We ran DFT-PBEsol on Pb$_7$GaSn (space group P312) (remark: doubtful) and found that its alloy formation enthalpy from the P-31m parent compounds Pb$_7$Sn$_2$ and Pb$_7$Ga$_2$ is -9.614 meV atom⁻¹.